Calculated properties

formula	system	method	remark	B 1s XPS peak position on a binding-energy scale zeroed at the adsorbate-free surface's vacuum level and calibrated with one measured line [eV]
a-SiO2 (4.1 OH/nm²)	B atom (in BF2; bonded to 2 F, and to O of the surface) of reacted BF3 (split into BF2 (on O) and F (on Si)), surface concentration Γ = 0.69 nm⁻²	HSE06 ΔSCF on r²SCAN+rVV10 geometries	its lab check passed, but had no case like this; one small patch, and a learned potential made the glass; the surface is metastable, as it has a lower form; other products may be lower	200.64